DFT results

## α-quartz silica, As–O complex (As_Si–O_i), charge -1, C1 symmetry, atom: the defect's O, with 1 Si and 1 As as neighbours
DFT (r2SCAN) results
valence angle ∠(Si–O–As): 101 degrees